DFT results

r²SCAN predicts that a rhodium atom occupying a tantalum lattice site (Rh_{Ta}) in tantalum(V) nitride (Ta₃N₅) (Cmcm, #63) (occupying 8f with 6 N neighbours at an average 2.09 Å) (remark: this charge state isn't settled) has a minimum Rh–N interatomic distance in charge state +6 of 1.78 angstrom, an off-center displacement of Rh (charge state +6) of 0.30 angstrom, a minimum Rh–N interatomic distance in charge state +5 of 1.82 angstrom, an off-center displacement of Rh (charge state +5) of 0.24 angstrom, a minimum Rh–N interatomic distance in charge state +4 of 1.90 angstrom and an off-center displacement of Rh (charge state +4) of 0.20 angstrom.

LAK on r²SCAN geometries gives β-Ga2O3 (C2/m) with V on 8.33% of the Ga sites (3.2×10²¹ cm⁻³) (periodic array of neutral dopants, site beside 6 O, at the undoped r2SCAN lattice, no spin-orbit coupling) (remark: not checked against measurements) a computed E − E_VBM of the second-lowest majority-spin impurity band in the gap, band average of 2.26 eV, a computed bottom of the second majority-spin impurity band from the bottom of the gap, above the valence-band edge of 2.22 eV, a computed top of the second-lowest in-gap impurity band (majority spin) vs. VBM of 2.32 eV, a band filling of the second-lowest majority-channel impurity band inside the gap of 100 %, a V character of the second-lowest majority-spin impurity band in the band gap of 85 % and a projected weight on the vanadium dopant's neighbours of the second-lowest majority-spin impurity band in the band gap of 10 %.

r²SCAN+rVV10//rev-vdW-DF2 predicts that adsorbed IrF on Ir(111) with preadsorbed B at 23.3 atoms/nm² (slab cell with a surface area of 1.03 nm²) (remark: the same calculation in rev-vdW-DF2 missed its lab check on clean surfaces; the surface itself rearranges; the search may have missed a lower arrangement of the layer) has a reaction energy of formation from solid iridium, gaseous HF and gaseous H₂ of -0.59 eV and a weakening of adsorption relative to the clean surface (positive if weaker) of -1.24 eV.

PBEsol on HSE06 geometries predicts that a silver atom occupying an indium lattice site (Ag_{In}) in bixbyite indium sesquioxide (charge +1, spin 1/2, on the In site with 6 O at a mean 2.18 Å, about Ci symmetry, nucleus: In with 6 O at 2.12 to 2.26 Å, 3.37 Å from the atom with the most spin, mean of 2 alike) has a Voronoi spin population of the atom of -0.001 electrons.

r²SCAN+rVV10 predicts that the reaction O-Ti(C5Me5)(OMe)2* + H2O → O-Ti(C5Me5)(OH)(OMe)* + MeOH (co-reactant's ligand exchange; following O-H* + Ti(C5Me5)(OMe)3 → O-Ti(C5Me5)(OMe)2* + MeOH; the grafted Ti is bonded to one O of the surface) on α-cristobalite SiO2(101) with 4.9 single silanols per nm² (1.63 nm² cell) has a ZPE(TS) − ZPE(adsorbed reactants) of -0.03 eV, a ZPE contribution to the barrier height measured from the separated reactants of 0.07 eV, a zero-point correction to the adsorption energy of the unreacted molecule of 0.10 eV and a ΔZPE (separated reactants → separated products) of 0.06 eV.

DD-PBE0 on HSE06 geometries predicts that La on Zr's site next to Y on Zr's site in HfZrO4 (Pc) (polar orthorhombic phase, Hf and Zr in alternate (001) planes, charge -1, spin 1/2, about C1 symmetry, nucleus: La with 8 O at 2.29 to 2.94 Å, part of the defect, 2.29 Å from the atom with the most spin) (remark: this charge is never the stable one) has a Voronoi spin population of the atom of 0.035 electrons.

HISS predicts that the hydrogen-hydrogen pair (Hᵢ–Hᵢ) in β-silicon nitride (total magnetic moment 1 μB for q = -1 and 0 μB for q = -2, metastable configuration at q = -1) (remark: one charge is never the lowest (negative U); the pair isn't bound at some charges; such values missed their lab check) has a relaxation energy in charge state -1, from the equilibrium geometry of charge state -2 of 1.18 eV, a Huang-Rhys parameter for charge state -1, from the relaxed geometry of charge state -2 of 16, an energy of the effective phonon mode at charge -1, 1D configuration coordinate for the -1/-2 transition of 69 meV, a relaxation energy in charge state -2, from the equilibrium geometry of charge state -1 of 1.91 eV, a Huang-Rhys parameter for charge state -2, from the relaxed geometry of charge state -1 of 22 and an energy of the effective phonon mode at charge -2, 1D configuration coordinate for the -1/-2 transition of 84 meV.

r²SCAN+rVV10 with HSE06 band edges predicts that a germanium atom occupying a selenium lattice site (Ge_{Se}) in rhombohedral bismuth triselenide (substitutional on Wyckoff letter c (multiplicity 6), bismuth coordination number 3, mean neighbour distance 2.85 Å) (remark: this method missed its lab check on levels) has a zero-phonon line (ZPL) for hole capture at q = +3 of 0.44 eV and a reorganisation energy λ for hole capture by a centre of charge +3 of 0.28 eV.

LDA on rescaled PBEsol geometries predicts that the densely packed, square-faceted A step on the (111) facet of nickel (Ni) (Fm3̄m, #225) (vicinal model: unreconstructed (557), single-height steps, terrace width = 12.0 Å) (remark: the same calculation in r2SCAN+rVV10 missed its lab check) has a step energy per repeat unit along the edge of 467 meV and a step energy per unit length of 192.7 meV/Å.

harmonic transition-state theory on r²SCAN+rVV10//rev-vdW-DF2 predicts that decomposition of adsorbed RhCl(CO)₂ to adsorbed RhCl(CO) and adsorbed CO on Rh(111) with 15.9 preadsorbed Zn atoms per nm² (slab cell with a surface area of 1.01 nm²) (remark: the same calculation in rev-vdW-DF2 missed its lab check on clean surfaces' barriers; the slab's lower magnetic state isn't used; may be too fast, as any rise to the separated fragments isn't counted) has a log10 of the reactive sticking coefficient at 300 °C of 0.0.

HSE06 ΔSCF on r²SCAN+rVV10 geometries predicts that a Ti atom (in Cl3Ti; bonded to 3 Cl, and to P of the surface) of the adsorbed product of the step TiCl4 → TiCl3* + Cl* on clean InP(110) (coverage = 0.68/nm2) (remark: its lab check passed, but had no case like this; its calibration, in a metal, may not carry over; the product may have lower forms; less sure, as electrons probably drifted into a level that the hole pulls down; less sure for a transition metal in a compound) has a Ti 2p3/2 binding energy (referenced to the vacuum level of the adsorbate-free surface, calibrated to one measured line) of 461.50 eV.

r²SCAN gives an extra Co atom in amorphous SiO₂ with one OH group per six Si (net charge +2, mean of per-cell minimum-energy sites) (remark: this method missed its lab check; the glass is a bond-switching model) a distance from Co to its nearest neighbor of 2.03 angstrom.

r²SCAN on r²SCAN+rVV10 geometries predicts that the reaction Si-Si + HBr → Si-Br + H-Si of one molecule with one Si-Si bond in a-SiOₓ (x = 1.75, Si₄₀O₇₀ model) (representative site, bond length 2.32 Å, first shell of attacked Si: 3 O + 1 Si, first shell of leaving Si: 2 O + 2 Si at 106°, 106°, 117° to the bond) (remark: not checked against measurements; the glass is a bond-switching model) has a pre-reaction complex (PRC) formation energy from the free gas molecule and the empty glass host of 2.09 eV.

optB88-vdW//rev-vdW-DF2 gives Ti(CH3CH(CH3)O)4 adsorbed on Si-terminated C54-TiSi2(111) precovered with 7.7 Cl per nm² (slab cell with a surface area of 1.82 nm²) (remark: the same calculation in rev-vdW-DF2 missed its lab check on clean surfaces; the surface itself rearranges; an adsorbed state may be short-lived; may include a further rebuilding of the surface) an E_ads (negative if bound) of -1.08 eV.

harmonic transition-state theory on optB88-vdW//rev-vdW-DF2 predicts that the reaction Ti(CH3)Cp2* → TiCp2* + CH3* on N/Ti-terminated TiN(100) (remark: the same calculation in rev-vdW-DF2 missed its lab check on barriers; the barrier may be far too high, as the path may not begin at the reactant's lowest pose) has a log10 of the rate constant of the forward reaction in s⁻¹ at 200 °C of -2.7, a log10 of the rate constant of the forward reaction in s⁻¹ at 300 °C of 0.0, a log10 of the rate constant of the forward reaction in s⁻¹ at 400 °C of 1.9 and a base-10 logarithm of the per-site reverse rate constant in s⁻¹ at 300 °C and unit coverages of 5.9.

r²SCAN+rVV10 predicts that a single W adatom on Mo(110) with Ti in a quarter of its top layer (remark: the added element's arrangement is assumed) has a shortest adatom–Mo bond length at the global-minimum site of 2.42 angstrom, a zad − z_top(clean) at the lowest-energy site of 1.72 angstrom, a Bader charge at the most stable site of -0.31 e and an absolute Hirshfeld spin moment of the adatom at its most stable site of 0.00 Bohr magnetons.

r²SCAN+rVV10 predicts that the reaction Hf-N + H2 → Hf-H + H-N of one molecule with one Hf-N bond in glassy Hf₂Si₂O₅N₂ (for cleavage of one typical Hf–N bond of length 2.22 Å, Hf center bound to 3 O and 4 N, departing N bound to 4 Hf, angles at N of 94°, 112° and 113° to the bond) (remark: this method missed its lab check on reaction energies; a learned potential made the glass; other bonds change too; the search is unsure in glasses with a metal; the attacked bond doesn't fully break; includes a lasting rearrangement of the glass) has a reaction energy ΔE referenced to the isolated molecule and the bare glass, negative if favorable of 1.49 eV.

RPBE//rev-vdW-DF2 gives Si₃H₈(ads) → SiH₃SiH₂SiH₂(ads) + H(ads) on MoSi₂(112) (tetragonal, Si termination, I precoverage 5.6 nm⁻²) (slab cell with a surface area of 1.24 nm²) (remark: the surface itself rearranges; the barrier may be far too high, as the path may not begin at the reactant's lowest pose; the layer rearranges into a higher form than its reference, and a lower one may exist; the search may have missed a lower arrangement of the layer; the reactant is unbound in this method, so this means little) a barrier height from the adsorbed reactant to the transition state of 2.02 eV.

HISS predicts that a scandium atom occupying a titanium lattice site (Sc_{Ti}) in anatase titania (I4₁/amd, #141) (total magnetic moment 1 μB for q = 0 and 0 μB for q = -1) (remark: the same atoms are lower as another defect; the carrier changes its orbital on the way; the host also self-traps holes; such barriers missed their lab check, and real ones can be far lower) has a Marcus activation energy for hole capture by the defect in charge state -1 of 0.01 eV.

HSE06 on r²SCAN geometries predicts that cubic BN (F-43m) with C on 1.56% of the N sites (1.3×10²¹ cm⁻³) (periodic array of neutral dopants, at the undoped r2SCAN lattice, site symmetry 3m, no spin-orbit coupling) (remark: not checked against measurements; another form is close in energy, and other methods may prefer it) has a VBM energy of the doped crystal relative to the pristine VBM, after alignment at the host cores of 0.078 eV, a Bloch spectral weight of the VB edge of 85 %, a fraction of the valence band edge state on carbon of 5.2 %, a valence-band-edge spin splitting ΔEv (minority − majority) of -0.096 eV, a CBM shift upon doping, with host-core alignment of 0.036 eV and a retained spectral weight at the conduction band minimum (CBM) of 100 %.

RPBE on r²SCAN geometries predicts that antimony diffusion by exchange with a vacancy in zirconium monocarbide (ZrC) (Fm3̄m, #225) (C-site substitutional–vacancy pair, vacancy also on the C site) (remark: not checked against measurements; activation energies built on it missed their lab check) has a migration barrier in all three dimensions of 3.14 eV and an E_saddle,max (solute hops) − E_min (solute–vacancy pair) of 2.77 eV.

r²SCAN+rVV10 predicts that a parallel bilayer of GaSe-type AlSe on GaSe sliding from AbbA BccB to AbbA CaaC stacking (sites lettered from the bottom, anions in capitals, strained to a common lattice) (remark: not checked against measurements) has a lattice constant of 3.746 angstrom, a biaxial strain Δa/a0 of the GaSe sheet of -0.13 %, a biaxial strain of the GaSe-type AlSe layer of 0.13 %, a change in the electrostatic potential step (top vacuum minus bottom vacuum) of 14.9 mV, a switchable P_2D (half the absolute change in vertical dipole per area) of 0.066 pC/m and an interlayer binding energy (in AbbA CaaC stacking) of 14.42 meV/Å².

r²SCAN ΔSCF on r²SCAN+rVV10 geometries gives a C atom (bonded to O and Co; one of 2 alike) of intact adsorbed CoCp(CO)2 on clean GaAs(110) (coverage = 0.74/nm2) (remark: not checked against measurements) an initial-state part of the C 1s shift (relative to C bonded to O and Co in gaseous CoCp(CO)2) of 1.42 eV.

LDA predicts that Hf₀.₅Zr₀.₅O₂ + 9.38 at.% Ga + 9.38 at.% V (cation basis), orthorhombic Pbca, antipolar (zero pressure, one Hf₁₃Zr₁₃Ga₃V₃O₆₄ SQS) (remark: not checked against measurements) has a smallest pseudocubic lattice constant of 4.917 angstrom, an intermediate pseudocubic lattice parameter of 4.974 angstrom and a pseudocubic long-axis length of 5.142 angstrom.

r²SCAN on r²SCAN+rVV10 geometries predicts that bulk α-PbO2-type (Pbcn) GeO2 (remark: not checked against measurements) has a total energy referenced to the bulk rutile structure (space group P42/mnm) of 108.8 meV per cation.

r²SCAN gives oxygen diffusing interstitially in Nb₄N₃ (I4/mmm, #139) (at rest O takes a site of N and pushes that atom out, at the highest saddle for diffusion within the (001) plane, O next to 6 Nb, host N displaced off the lattice sites) a lowest of the three local vibrational mode energies of O (host atoms fixed) of 34 meV, an O vibrational energy ħω (middle of three modes, frozen host lattice) of 41 meV and a highest vibrational mode energy ħω of O (host atoms fixed) of 53 meV.

optB88-vdW//rev-vdW-DF2 predicts that TiBr4 adsorbed on Al-terminated γ-TiAl(110) precovered with 6.6 C2H5 per nm² (1.37 nm² cell) (remark: the same calculation in rev-vdW-DF2 missed its lab check on clean surfaces; the surface itself rearranges; the program warned about an electronic state; may include a further rebuilding of the surface) has an E_ads (negative if bound) of -0.79 eV.

LAK on r²SCAN geometries gives an O atom (bonded to 3 In and 1 Ga; 3.13 Å from the defect) at an O vacancy holding one H (charge +1; as H on metal; the missing O was bonded to 3 In; nearest metals In at 1.9 Å, In at 2.1 Å, In at 2.3 Å, In at 3.1 Å and Ga at 3.3 Å) in amorphous multicomponent oxide with In, Ga and Zn cations in a mole ratio of 2:1:1 (remark: such values missed their lab check; a learned potential made the glass) a ¹⁷O QCC (C_Q) of -2.23 MHz.

r²SCAN+rVV10//rev-vdW-DF2 gives the reaction Co(CH3CH(CH2)CH3)(tmeda)Cl* → Co(tmeda)Cl* + CH3CH(CH2)CH3* on Al/Co-terminated CoAl(110) (tmeda: tetramethylethylenediamine) (remark: the same calculation in rev-vdW-DF2 missed its lab check; a bond is so stretched that an adsorbate may be little more than its pieces; the energy of spin polarization is rev-vdW-DF2's; may be too high, as its change with spin is borrowed; no saddle was found on the path; the slab's lower magnetic state isn't used; further bonds break past the saddle) a barrier along the proposed path, relative to the adsorbed reactant of 0.04 eV.

rev-vdW-DF2 predicts that SiHCl3 adsorbed on Si-terminated NbSi2(10-12) precovered with 3.9 CH3O per nm² (1.53 nm² cell) (remark: this method missed its lab check on clean surfaces; it may split as it lands) has an E_ads (negative if bound) of -0.54 eV.

r²SCAN+rVV10 predicts that one H2O molecule in glassy ZrSiO₄ (site of lowest insertion energy in one supercell, nearest atom of the unperturbed glass 1.96 Å from its center, tightest contact H–O 1.60 Å, thermal motion neglected) (remark: a learned potential made the glass; bonds of the glass change; for the intact gas, which may also react with the glass) has a highest harmonic vibrational wavenumber of the guest in the rigid glass of 3480 1/cm, a harmonic vibrational frequency of the guest's 2nd highest mode with the glass atoms frozen of 2970 1/cm, a 3rd highest harmonic normal-mode frequency of the gas species with the glass network fixed of 1600 1/cm, a guest harm. vib. freq. (4th highest, glass fixed) of 1030 1/cm, a guest harm. vib. freq. (5th highest, glass fixed) of 840 1/cm and a guest harm. vib. freq. (6th highest, glass fixed) of 670 1/cm.

HSE06 gives a Ge atom (bonded to 3 Si at 2.34 to 2.38 Å and 1 Ge at 2.42 Å; 2.4 Å from the defect's centre; 4.8 Å into the Si0.75Ge0.25 from the interface) at a Si vacancy (charge -1; spin moment 1 μB; 3.4 Å into the Si0.75Ge0.25 from the interface) in a stack of SiO₂/Si₀.₇₅Ge₀.₂₅(001) stack with the Si₀.₇₅Ge₀.₂₅ coherently strained to silicon (remark: one small model of the interface; the alloy is an ordered stand-in; atoms move off their sites; a bond of the stack has broken; the defect has rebonded away from its first site) a ground-state intrinsic atomic orbital (IAO) charge on the germanium atom of -0.08 e.